DFT results

At the HSE06 on r²SCAN geometries level, an O atom (bonded to 2 Ga and 1 Zn; 2.76 Å from the defect) at an O vacancy (charge +2; the missing O was bonded to 1 In and 2 Ga; nearest metals Ga at 2.3 Å, In at 2.3 Å, Ga at 2.8 Å, Ga at 3.2 Å and Ga at 3.2 Å) in amorphous In-Ga-Zn oxide (In:Ga:Zn = 1:3:2) (remark: such values missed their lab check; a learned potential made the glass) shows a ¹⁷O QCC (C_Q) of 6.15 MHz.